[the study of adsorption in the RPA (on RPBE's orbitals and structures)] Mg2Pd2Al(001) (space group I4/mmm), sites: 2: ΔE_RPA (top − best non-top site) for H adsorption = 0.25 eV, RPA energy of atop CO relative to its most stable non-atop site = -0.28 eV
[the study of adsorption in the RPA (on RPBE's orbitals and structures)] Ni3GaGe2Si3 (space group Imm2), (101) surface, sites: 2: ΔE_RPA (top − best non-top site) for H adsorption = -0.22 eV, RPA energy of atop CO relative to its most stable non-atop site = -0.17 eV
[the study of adsorption in the RPA (on RPBE's orbitals and structures)] NiIrGe2 (space group P21/c), (010) surface, sites: 2: ΔE_RPA (top − best non-top site) for H adsorption = 0.18 eV
[the study of adsorption in the RPA (on RPBE's orbitals and structures)] Pt2Ga3(11-20) (space group P-3m1), sites: 2: ΔE_RPA (top − best non-top site) for H adsorption = -0.26 eV, RPA energy of atop CO relative to its most stable non-atop site = -0.50 eV
[the study of adsorption in the RPA (on RPBE's orbitals and structures)] Pt2SnGe(001) (space group Pmmn), sites: 2: ΔE_RPA (top − best non-top site) for H adsorption = -0.02 eV
[the study of adsorption in the RPA (on RPBE's orbitals and structures)] NiPd3Sb4(110) (space group P2/m), sites: 2: ΔE_RPA (top − best non-top site) for H adsorption = 0.06 eV